Simulation summary

[DFT-LDA] Ba3YSb3 [C2/c], Rb dopant on a Ba site (4-fold site), 1 out of 12 (remark: doubtful: it includes the strain energy of another functional's geometry): substitution energy = 1.57 eV
[DFT (PBEsol)] AgCu2GaS4 [I-42m], As dopant on a S site, 1 out of 16: substitution energy = 1.14 eV